First-principles data

amorphous In-Ga-Zn oxide (In:Ga:Zn = 1:1:4), Zn atom (bonded to 4 O at 1.88 to 1.99 Å), defect-free, quenched sample 4 / r2SCAN with semicore states (remark: such values missed their lab check; a learned potential made the glass) / electric quadrupole interaction constant C_Q(⁶⁷Zn) 13.9 MHz